First-principles data

formula	symmetry	system	theory	remark	workfunction [eV]	measured
TiIrAl2	-	(100) film, about 8 Å thick	HSE06	-	4.39	-
BaSi₂	-	film, in (010) orientation,, thickness ≈ 8 Å, La substituted for the outermost Ba	HSE06	-	3.99	-
YNiGa2	Cmcm	(001) surface, 13.1 Å film	r²SCAN	-	4.23	-
Ta₄NiP	P4/mcc	(101) surface plane, d_slab = 3.8 Å	HSE06	-	4.02	-
CaPtGe	P21/c	(001) surface, 3.5 Å film	HSE06	-	3.57	-
CaYRhGa	Amm2	(010) surface plane, d_slab = 4.0 Å	r²SCAN	-	2.71	-
MoAl4	I4/m	(100) surface, 6.5 Å film	HISS	-	4.74	-
ε1-Cu3Ge	Pmmn	(001) surface, 13.5 Å film	HSE06	doubtful	4.54	Cu3Ge (ε1 (orthorhombic), Pmmn): work function = 4.47 eV (film, epitaxial on c-plane sapphire, twinned, average over surface, KPFM)
Ti4Ru5Sn	P4/mmm	(110) surface, 6.5 Å film	PBEsol	-	4.68	-
Au2Ag3	Fdd2	(100) surface, 9.7 Å film	r²SCAN	-	4.70	-
ordered Ba₀.₅Sr₀.₂₅Ca₀.₂₅	R3m	(112̄0) surface plane, d_slab = 4.2 Å	HSE06	-	2.45	-
Y3Ge2	P4/mbm	(100) surface, 3.8 Å film	PBEsol	-	3.11	-
ZnIn2GeN4	I-42m	(100) surface, 9.5 Å film	r²SCAN	-	5.76	-
Ag₂CuAl₂	R3m	(112̄0) surface plane, d_slab = 8.6 Å	HSE06	-	4.05	-
ordered Mg₀.₅Zn₀.₅Pd	P4/mmm	(110) surface plane, d_slab = 6.2 Å	PBEsol	-	4.27	-
Zr2Co2Al	Immm	(100) surface, 4.0 Å film	HSE06	doubtful	4.12	-